Simulation summary

Nb4AlC2 [P63/mmc] | r2SCAN | E_f: -0.54 eV per atom